Simulation summary

formula	symmetry	theory	calculated energy gap [eV]
ZnGa₂SnN₄	P4̄2m, No. 111	DD-r2SCANH with spin-orbit coupling	2.1